RbPbCl3 (rubidium lead trichloride) (I4mm, #107) | an optimally tuned hybrid (PBE-based, with a spin-orbit correction) | calculated Eg,dir − Eg,fund (OT hybrid functional) 0.00 eV
Hg4SiO4 (P42/mmc) | r2SCAN+rVV10 | magnetic moment per atom 0.00 μB per atom
Mn2FeNi9 (P-3m1, #164) | DFT (r2SCAN) | magnetic moment per atom 1.37 μB per atom
FeAlRh2O6 (R3) | r2SCAN+U | rigidity modulus 98 GPa | E 258 GPa
AgBi2SbO6 (P-1) | r2SCAN+rVV10 | cell volume per atom 14.7 Å3/atom
GeP2 (germanium diphosphide) (Pbam, #55) | DFT (r2SCAN) | rigidity modulus 16 GPa | E 38 GPa
Co2Rh (Fd-3m, #227), (210) facet | DFT (r2SCAN) | surface energy σ 2.52 J/m2
ordered In0.6Ga0.4Sb (I4/mmm, #139) | r2SCAN+rVV10 | magnetic moment per atom 0.00 μB per atom
Y3MgSn2 (P42/mmc) | DFT (r2SCAN) (remark: the magnetic order is undecided) | magnetic moment per atom 0.05 μB per atom
AcPtBi (F-43m, #216) | DFT (r2SCAN) | magnetic moment per atom 0.00 μB per atom
BaNb2Co2As4 (Imma) | r2SCAN+rVV10 | maximum local moment m_max 1.31 Bohr magnetons | saturation magnetic polarisation Js 0.00 T | spin polarization ratio at the Fermi energy (absolute value) 0.00 % | FM stabilisation energy against the most favourable competing order -5 meV per magnetic atom
MoMn3C2 (P-3m1, #164) | DFT (r2SCAN) | bulk modulus B0 113 GPa